First-principles data

The Y interstitial in Si (charge +1, spin 1, about C3v symmetry, nucleus: Si with 4 Si at 2.34 to 2.36 Å, 4.55 Å from the atom with the most spin, mean of 6 alike) was studied in PBEsol on HSE06 geometries (remark: the ground state is unsure; the isotropic part lacks core polarization), where its isotropic hyperfine constant a(²⁹Si) equals -14.1 MHz and its ²⁹Si anisotropic hyperfine parameter b (with A∥ = a + 2b) equals -0.07 MHz.